Simulation summary

a-HfO₂ with a surface OH coverage of 6.7 per nm², reaction O-H* + Hf(NMe2)4 → O-Hf(NMe2)3* + HNMe2 (Hf(NMe2)4 = tetrakis(dimethylamido)hafnium) at a full inhibitor layer of 1-octanethiol (bound by OctSH + OH* → C8H17S* + H2O; 4.2 per nm²), less one molecule per cell,, 1.19 nm² cell, gas at 10 Pa | transition-state theory on HSE06-D3(BJ)//r²SCAN+rVV10 (remark: not checked against measurements; a surface atom is drawn up, over an unknown barrier; an unconfirmed saddle; one patch of a glass that a learned potential made; the separated products may be too high; with estimated vibrations) | log10 of net reaction events per site per second at 150 °C, disregarding competing reactions: -19.2 | log10 of net reaction events per site per second at 250 °C, disregarding competing reactions: -16.6 | log10 of net reaction events per site per second at 350 °C, disregarding competing reactions: -14.7
Ru(0001) (clean surface), reaction Hf(NMe2)4 → C8H23HfN4* + H* (by C-H scission; Hf(NMe2)4 = tetrakis(dimethylamido)hafnium) at a full inhibitor layer of p-toluidine (bound by toluidine → C7H8N* + ½ H2; 1.9 per nm²), 1.57 nm² cell, gas at 10 Pa | transition-state theory on rev-vdW-DF2//r²SCAN+rVV10 (remark: not checked against measurements; an unconfirmed saddle; assumes that the H is carried off; with estimated vibrations) | log10 of net reaction events per site per second at 150 °C, disregarding competing reactions: -14.8 | log10 of net reaction events per site per second at 250 °C, disregarding competing reactions: -13.3 | log10 of net reaction events per site per second at 350 °C, disregarding competing reactions: -12.2